Calculated properties

Task: estimate the DFT (r2SCAN) result for GaIn<sub>4</sub>IrY (space group P4/mmm).
Answer: field gradient Vzz (Ir) 5.09 ×10²¹ V/m², field gradient's asymmetry (Ir) 0.00, quadrupole coupling size (Ir) 100 MHz and highest NQR line (Ir) 50.2 MHz

Task: estimate the DFT (r2SCAN) result for Cu2Au2Zn (space group C2/m).
Answer: field gradient Vzz (Au) -6.63 ×10²¹ V/m² and field gradient's asymmetry (Au) 0.78

Task: estimate the DFT (r2SCAN) result for TlOsS<sub>2</sub>O<sub>8</sub> (space group C2/m).
Answer: field gradient Vzz (Os) -27.7 ×10²¹ V/m², field gradient's asymmetry (Os) 0.86, quadrupole coupling size (Os) 577 MHz and highest NQR line (Os) 322 MHz

Q: What does DFT (r2SCAN) give for Au<sub>2</sub>Mg<sub>8</sub>Ge (space group Immm)?
A: The field gradient Vzz (Au) is 5.86 ×10²¹ V/m², the field gradient's asymmetry (Au) is 0.50, the quadrupole coupling size (Au) is 77.6 MHz and the highest NQR line (Au) is 40.3 MHz.